{"compound": "reaction Ni(CO)4* → Ni(CO)3* + CO* on Si-terminated NiSi2(111) precovered with 5.2 CH3 per nm²", "system": "simulation cell of 1.15 nm² in the surface plane", "method": "RPBE//rev-vdW-DF2", "remark": "any barrier to entering the layer is left out", "transition-state level on the energy profile, with the gas-phase reactant as zero [eV]": 1.88}
{"compound": "the reaction Rh(CH2CHCHCH2)(Cp)* → Rh(cyclo[CCHCHCHCH])(CH2CHCHCH2)* + H* on Rh(100)", "method": "optB88-vdW//rev-vdW-DF2", "remark": "the same calculation in rev-vdW-DF2 missed its lab check; it probably has a faster way to split", "transition-state level on the energy profile, with the gas-phase reactant as zero [eV]": -3.31}
{"compound": "reaction MoHCp(CO)3* → MoH(cyclo[CCHCHCHCH])(CO)3* + H* on Mo(110) precovered with 9.1 CO per nm²", "system": "simulation cell of 1.75 nm² in the surface plane", "method": "rev-vdW-DF2", "remark": "this method missed its lab check on clean surfaces' barriers; the barrier may be too high, as the path starts above the reactants' lowest state; a lower path, on which other bonds change too, may exist; any barrier to entering the layer is left out", "transition-state level on the energy profile, with the gas-phase reactant as zero [eV]": -1.29}
{"compound": "reaction Ru(CH2CHCHCH2)(PhEt)* → Ru(CH2CHCHCH2)* + PhEt* on Ru(0001) precovered with 7.5 O per nm²", "system": "1.59 nm² cell, PhEt: ethylbenzene", "method": "optB88-vdW//rev-vdW-DF2", "remark": "the same calculation in rev-vdW-DF2 missed its lab check on clean surfaces' barriers; the saddle is mainly another motion than the bond's breaking", "transition-state level on the energy profile, with the gas-phase reactant as zero [eV]": -2.34, "ΔE_a,app (covered − clean), with gas-phase reference states [eV]": 0.80}